Q: What does vdW-DF give for K2Mg2SbBi (P4mm, #99)?
A: The formation energy from the elements is -0.64 eV atom⁻¹.

Task: estimate the HSE06 result for Ca2LaTaO6 (R-3, #148) (P = 5 GPa).
Answer: theoretical bandgap energy 5.37 eV

Task: estimate the r²SCAN result for K2PdS2 (Cmc21, #36).
Answer: unit-cell parameter a 3.625 Å, unit-cell parameter b 11.57 Å, lattice constant c 11.88 Å, theoretical density 3.317 g/cm^3, mean nearest-neighbor separation 2.701 Å and average bond length from Pd to its 4 closest atoms 2.383 Å

Q: What does GGA-PBEsol give for Rb2MgCdAs2 (P-4m2, #115)?
A: The formation energy from the elements is -0.54 eV atom⁻¹.

Q: What does r²SCAN0 give for Sr3Ca2Bi2O2 (P-4m2) (remark: doubtful: the cell and its end members may not have kept one structure)?
A: The formation energy referenced to the P4/mmm phases of Sr5Bi2O2 and Ca5Bi2O2 is 33.14 meV per atom.

Task: estimate the WC result for Pb4CdHgS4Se2 (P1, #1).
Answer: mh* (harmonic average over directions) 0.409 m₀

Task: estimate the TM result for ordered Cu2Te0.5Se2.5 (I4/m, #87) (remark: doubtful: it includes the strain energy of another functional's geometry).
Answer: formation energy from the elements 0.01 eV atom⁻¹

Task: estimate the r²SCAN result for BaCaPdGa (R3m, #160).
Answer: ab-plane electron-phonon resistivity at 300 K 62.79 micro-ohm cm, phonon-limited resistivity along the c axis at 300 K 100.7 micro-ohm cm, electron-phonon mass enhancement parameter λ 0.652 and electron mean free path λ (300 K) 3.317 nm